Simulation summary

single Ir vacancy in amorphous Ir45Ta55, mean over sites / PBEsol on r²SCAN geometries (remark: not checked against measurements; a learned potential made the glass; only 2 sites gave a value; sites were chosen for an easy hop of the host's atom) / barrier for a neighbouring Ir atom to hop in: 1.14 eV